When a pair made of Sn substituting for Ga and a vacancy on the Zn sublattice in monoclinic ZnGaInO4 (space group No. 10) (Ga and Zn ordered in rows, charge 0, spin 1/2, about C1 symmetry, nucleus: In with 6 O at 2.13 to 2.21 Å, 2.2 Å from the atom with the most spin) is calculated with hybrid DFT (HSE06) (remark: this charge is never the stable one), the e²Qq/h of ¹¹⁵In is 145 MHz, the η is 0.31, the spin density integrated over the atom's Voronoi cell is -0.006 electrons, the l = 0 projected spin population in the atom's PAW sphere is -0.005 electrons, the site-projected net spin of p character (PAW sphere) is -0.006 electrons and the d-orbital spin population in the atom's PAW sphere is 0.002 electrons.
When H_i in a-Ga-Zn-O (Ga:Zn = 1:5) (charge +1, hydroxyl O bonded to Zn at 1.97, 2.04 and 2.12 Å, next O at 1.84 Å from H) is calculated with DFT (r2SCAN) (remark: a learned potential made the glass; this method's wavenumbers just missed their lab check), the ν_O-H (harmonic) is 3289 cm⁻¹, the O–H distance is 0.987 Å and the Bader charge of H is 0.60 e.
We ran DFT (r2SCAN) on H_i in a-In-Zn-O (In:Zn = 1:1) (realization no. 1 of the 162-atom cell, electron chemical potential at the CBM, atomic reference ½H2) (remark: a learned potential made the glass; not checked against measurements; the trap may ionise in a larger cell; includes a lasting rearrangement of the glass) and found that its E_form at the most stable site (OH beside 2 trapped e⁻, q = -1) is -0.18 eV.
When the reaction ring-C6* → chain-C6* on Si-terminated tetragonal WSi2(112) (chain-C6: a chain of bare carbon atoms, ring-C6: a ring of bare carbon atoms) is calculated with RPBE//rev-vdW-DF2 (remark: not checked against measurements; the surface itself rearranges; a pose that displaces a surface atom is lower), the reaction energy with each species adsorbed separately is -1.66 eV.
We ran G0W0 from r2SCAN + r2SCAN+rVV10 relaxation energies on C at an interstitial site in monoclinic As2Se3 (space group No. 14) (remark: a lower state may be missing; not converged with the cell's size; not checked against measurements) and found that its (+2/0) thermodynamic transition level above the valence band edge is 0.49 eV, its (0/−1) thermodynamic transition level above the valence band edge is 1.30 eV and its (−1/−2) thermodynamic transition level above the valence band edge is 1.54 eV.
When a Si dangling bond (backed by one Ge, one O and one Si) near the interface of HfO2/SiO2 on Si0.5Ge0.5(001) strained to Si (0.4 Å into the Si0.5Ge0.5 from interface 4, the lower (001) face of Si0.5Ge0.5 against SiO2, total charge 0, reaction: Si• + H2 → Si-H + H) is calculated with r2SCAN + transition-state theory with a kT/h prefactor (remark: one path at one site in one model; the released atom ends up bonded, not free; the same calculation in HSE06 missed its lab check), the log10 of the forward rate constant (s⁻¹) from the ZPE-corrected barrier at 125 °C is 2.3 and the log10 of the forward rate constant (s⁻¹) from the ZPE-corrected barrier at 400 °C is 6.9.
We ran r2SCAN+rVV10 on wurtzite-structure GaN containing 4.17 at.% strontium and 4.17 at.% tin relative to total cations (zero pressure, one Ga44Sr2Sn2N48 SQS, single-domain state) (remark: not checked against measurements) and found that its elastic stiffness C11 is 328 GPa, its elastic stiffness C12 is 131 GPa, its elastic stiffness C13 is 101 GPa, its elastic stiffness C33 is 354 GPa and its elastic stiffness C44 is 86 GPa.
When an O atom (bonded to C and Si, and to Cu of the surface; one of 2 alike) of intact adsorbed Si(nPr)(OMe)3 on adsorbate-free Cu(111) (0.67 nm⁻² coverage) is calculated with r2SCAN ΔSCF on r2SCAN+rVV10 geometries (remark: not checked against measurements), the core-level O 1s binding-energy shift (relative to O bonded to C and Si in gaseous Si(nPr)(OMe)3, after adding the adsorbate-free surface's work function) is -0.12 eV, the initial-state part of the O 1s shift (relative to O bonded to C and Si in gaseous Si(nPr)(OMe)3, after adding the adsorbate-free surface's work function) is 2.17 eV and the final-state (screening) part of the O 1s shift (relative to O bonded to C and Si in gaseous Si(nPr)(OMe)3, after adding the adsorbate-free surface's work function) is -2.29 eV.
We ran r2SCAN+rVV10 on the P21/c monoclinic phase of Hf0.5Zr0.5O2 with Ga dopants at 12.5% of cation sites and charge-neutralizing O vacancies at 3.12% of sites (lattice-matched to the polar phase's (001) plane under 0% biaxial strain, own minimum-energy orientation, cation disorder from a single Hf14Zr14Ga4O62 SQS) and found that its volume per cation site is 34.19 Å^3 and its mean in-plane stress (tensile positive) is 0.9 GPa.
When the second intermediate in the aqueous cleavage of the Si-N bond of Si(NH2)3-NH2 (a cluster model of silicon nitride) by water (helped by H2PO4⁻) (3 further explicit waters, etchant at 1 mol/L, associative path; at this point: adduct) is calculated with ωB97M-V/SMD//B3LYP-D4, the WBI(Si–N_leaving) is 0.47, the q_IAO(central Si) is 1.74 e, the net atomic charge of the leaving N from IAO population analysis is -0.77 e and the WBI(Si–O, new bond) is 0.66.
When r-TiO2 (rutile phase) ((110) film at +3% biaxial strain, space group Ima2) is calculated with DFT-LDA (remark: not checked against measurements), the calculated Eg is 1.9 eV.
When diamond(111), with one H on each top C atom is calculated with r2SCAN+rVV10 (remark: a thin slab's edges, which may be those of its other face), the valence band maximum relative to the vacuum level is -3.81 eV and the conduction band minimum relative to the vacuum level is -0.71 eV.
When the transition state of the gas-phase ligand exchange CoCp(CO)2 + AlH3 → CoH(CO)2 + AlH2Cp (singlet PES, step 2/2) is calculated with ωB97X-D3(BJ), the cobalt–carbon distance for the bond that the reaction cleaves is 2.24 Å, the Co-C Mayer bond order (bond broken by the reaction) is 0.72, the aluminum–hydrogen distance for the bond that the reaction cleaves is 1.74 Å, the Al-H Mayer bond order (bond broken by the reaction) is 0.42, the Co–H distance (bond formed in the reaction) is 1.58 Å and the Mayer bond order (MBO) of the Co–H bond created during the reaction is 0.50.
When a vacancy on the O sublattice in B1 MgO (lowest-energy structure taken separately for each charge) is calculated with DD-r2SCAN (remark: the supercell may bias an open shell's anisotropy; not checked against measurements), the one third of the trace of the isotropic elastic dipole tensor, Tr(P)/3, in the +1 charge state with the Fermi energy at the valence-band edge (positive if the defect expands the lattice) is 2.7 eV.
When a shorted capacitor of monoclinic (P21/c) HfO2 (001) between Si-ended CoSi2(001) electrodes (8 cation planes thick, clamped to the polar phase's lattice, twofold axis a along the polar phase's long axis, fluorite-type CoSi2 strained to fit the film, abrupt single-domain model) is calculated with PBEsol on r2SCAN+rVV10 geometries (remark: not checked against measurements; the electrode is strained by up to 5.6%), the magnitude of the normal component of the electric field within the film is 0.0 MV/cm.
We ran HISS on self-trapped holes (a peroxide at charge +2) in amorphous In-Zn oxide (In:Zn = 5:1) (on atoms within a few Å of an O site at the top of the valence band, originally bonded to Zn at 1.97 Å, Zn at 1.98 Å, In at 2.18 Å, Zn at 2.19 Å, In at 2.61 Å, Fermi level at the conduction band minimum, against the perfect film) (remark: a learned potential made the glass; not checked against measurements, and a related check on crystals missed; one site in one model) and found that its formation energy in charge state +2 is 2.60 eV.